crystal & symmetry & case & functional & remark & result \\
\hline
C6Hf2Ta7 & P1 & - & PBEsol & - & ΔEf -0.75 eV atom⁻¹ \\
CoIrZr6 & I4/mmm & - & MACE-MPA-0 (machine-learned potential) & - & mean atomic volume 20.1 Å3/atom \\
Al3Cu3Se8Si & P-4 & - & HSE06 & - & mean atomic volume 22.6 Å3/atom \\
InPPd2Zr2 & I-42d & +2.25% biaxial strain in the (100) plane & LDA & - & theoretical energy band gap 0.37 eV \\
BiScZn & P4/nmm & - & WC & doubtful: it includes the strain energy of another functional's geometry & ΔEf -0.35 eV atom⁻¹ \\
HfMgNi4 & F-43m & - & PBEsol & without LO-TO splitting & ω_max(Γ) 367 cm^-1 \\
BaCu2As2 & P4/nmm & on the lattice of BaCu2Sb2 & r2SCAN & - & mean NN distance 2.774 Å; As-site bond distance averaged over the first neighbor shell 2.656 Å \\
ordered KTa0.5Nb0.5O3 & Fm-3m & - & LDA & - & ΔEf -2.99 eV atom⁻¹ \\